DFT results

Calculations on the H-transfer step from adsorbed COH to the Rh(211) surface, COH* → CO* + H* with rev-vdW-DF2 yield an O-H bond length in the transition state (breaking bond) of 1.30 Å, a rigid-slab imaginary frequency at the first-order saddle point, given as a positive number of 1307 cm⁻¹, a net atomic Bader charges summed over the adsorbate in the transition state of -0.23 e and a ZPVE correction to the forward barrier height of -0.17 eV.
With RPBE on rescaled rev-vdW-DF2 geometries, we obtain for substitutional Si at the Cu site 1.0 Å below the Al-terminated θ-CuAl2(001) surface (remark: the same calculation in rev-vdW-DF2 missed its lab check on pure metals) a substitutional energy of Si at the Cu site (μ_Si and μ_Cu from the pure solids) of 0.69 eV.
Calculations on an In atom (bonded to 6 O at 2.07 to 2.31 Å) in amorphous InGaZnO4 of low density (4.75 g/cm³) (defect-free, quenched sample 5) with LAK on r²SCAN geometries (remark: such values missed their lab check, which had only other elements; a learned potential made the glass) yield a C_Q (e²qQ/h) of ¹¹⁵In of 216 MHz.
Calculations on the band of the bend of OH bonded to two Hf (the lower in wavenumber of 2 such; 2 modes per cell) at the reacting site before the step O-H* + Hf(OMe)4 → O-Hf(OMe)3* + MeOH on hydroxylated (-111) face of monoclinic-phase HfO2 with singly coordinated OH at 2.3 nm⁻² and bridging OH at 2.3 nm⁻² (A_cell = 1.3 nm²) with r²SCAN+rVV10 (remark: not checked against measurements) yield an IR intensity per cell with the field normal to the surface of 58 km/mol.
Calculations on monoclinic P21/c ZrO2 with Ge replacing 6.25% of the cations, the Ge filling neighbouring cation planes one after another, normal to the polar phase's c axis (σ = 0, Zr30Ge2O64 supercell) with DFT (LDA) yield an orientationally averaged static dielectric constant, clamped cell of 19.4, a smallest principal static relative permittivity, strain-clamped of 16.3, an intermediate principal static dielectric constant (strain-clamped) of 19.9 and a highest principal static k value at fixed strain of 22.2.
With rev-vdW-DF2//r²SCAN+rVV10, we obtain for the reaction ZnCl2(CH3CN)* + 2 H* (on O) → Zn vacancy holding 2 H + ZnCl2(CH3CN)(g) at a top Zn atom (originally bonded to 3 O) on ZnO(10-10) (wurtzite, P6_3mc, bare surface) (A = 1.34 nm² per surface cell) (remark: not checked against measurements; a state may be metastable) a desorption energy of the volatile etch product of 2.78 eV.
Calculations on β-Si3N4(0001) with surface densities of 6.0 nm⁻² NH2 and 6.0 nm⁻² NH, following replacement of 6.0 nm⁻² NH2 with Cl (A = 1.50 nm² per surface cell) with r²SCAN+rVV10 yield an energy of the slab's highest occupied electronic state, with the vacuum level at zero of -6.45 eV and a vacuum-aligned CBM energy of the slab of -1.81 eV.
Calculations on gallium-doped wurtzite Al0.75Sc0.25N (8.33% of cation sites) ((0001) film, biaxial strain ε = -3%, one Al32Sc12Ga4N48 quasirandom cell, lowest-lying unconstrained +P to −P path found, 48 f.u.) with DFT (LDA) (remark: not checked against measurements) yield a ferroelectric switching barrier of 88.3 meV per formula unit.